A Hf_Al-V_Al pair in 2H-AlN (charge -1, spin 1/2, about C1 symmetry, nucleus: N with 4 Al at 1.89 to 1.90 Å, 2.89 Å from the atom with the most spin) was studied in DD-PBE0 on HSE06 geometries, where its ¹⁴N isotropic hyperfine coupling constant equals 4.32 MHz, its dipolar hyperfine coupling T of ¹⁴N (A∥ = A_iso + 2T) equals 2.05 MHz, its ¹⁴N nuclear quadrupole coupling constant equals -0.06 MHz and its spin density integrated over the atom's Voronoi cell equals 0.035 electrons.